Simulation summary

* ZnBe4Te5 (space group Cmc21), interstitial H: the study of a defect (r²SCAN, against HSE06's band edges) defect formation energy E$_{f}$ (E$_{F}$ at midgap, most favorable chemical potentials) 1.53 eV
* Bi$_{2}$Cu$_{4}$ThO$_{4}$S$_{4}$ (space group I4/mmm, no. 139), spin-unpolarized: r²SCAN+rVV10 E$_{form}$ -1.27 eV atom⁻¹
* LaBiO4 (space group P21): HSE06 hybrid DFT computed E$_{g}$ 2.17 eV
* Ge$_{5}$As$_{2}$Te$_{8}$(0001) (space group P-3m1, no. 164): r²SCAN+D4 VBM depth below vacuum 4.36 eV
* PdSeS (space group P2$_{1}$, no. 4), interstitial H: the study of a defect (r²SCAN+rVV10, against HSE06's band edges) defect formation energy E$_{f}$ (E$_{F}$ at midgap, most favorable chemical potentials) 1.36 eV
* SiC (space group Pm-3n, no. 223): r²SCAN+rVV10 calculated density 2.66 g cm⁻³, energy above the lowest-energy combination of other phases 280 meV per atom, crystal binding energy relative to isolated atoms 6.31 eV atom⁻¹ [expt.: SiC (phase not stated): density = 3.2 g/cm³ (fiber), cohesive energy = 6.34 eV per atom]
* Zn$_{2}$V$_{2}$O$_{7}$ (space group P-1, no. 2), spin-unpolarized: r²SCANh computed E$_{g}$ 3.71 eV
* YMg$_{15}$ScSi$_{7}$O$_{32}$ (space group Cm, no. 8): r²SCAN0 total magnetic moment per atom 0.00 Bohr magnetons per atom
* HgSb2 (space group P-3m1): r²SCAN+rVV10 calculated density 8.61 g cm⁻³, energy above the lowest-energy combination of other phases 41 meV per atom, crystal binding energy relative to isolated atoms 2.07 eV atom⁻¹, electronic DOS g(E$_{F}$) 0.32 per eV per atom
* Na$_{3}$CuNb$_{2}$Sb$_{2}$O$_{12}$(001) (space group P-1, no. 2): r2SCAN meta-GGA E$_{ads}$ (H$_{2}$O, metal/metalloid ion site) -0.64 eV, E$_{ads}$ (CO, metal/metalloid ion site) -0.21 eV, adsorption energy difference (CO minus H$_{2}$O) at a metal or metalloid cation site 0.43 eV
* Pd3PtGa4 (space group R3): r2SCAN meta-GGA calculated density 11.13 g cm⁻³, energy above the lowest-energy combination of other phases -4 meV per atom, crystal binding energy relative to isolated atoms 4.33 eV atom⁻¹, electronic DOS g(E$_{F}$) 0.24 per eV per atom
* HfPd (space group Cmcm, no. 63): r2SCAN meta-GGA average volume per atom 18.5 A^3/atom
* Ca$_{4}$AlSi$_{3}$(001) (space group P-1, no. 2): r2SCAN meta-GGA work function 2.39 eV
* Cs$_{4}$Bi$_{2}$S (space group C2/m, no. 12): r²SCAN+rVV10 total magnetic moment per atom 0.00 Bohr magnetons per atom
* SnV2CS2 (space group P-3m1): r2SCAN meta-GGA (remark: the magnetic order is undecided) total magnetic moment per atom 0.02 Bohr magnetons per atom
* SnI$_{2}$(01-13) (space group P-3m1, no. 164): r²SCAN+rVV10 E$_{surf}$ 0.17 J/m^2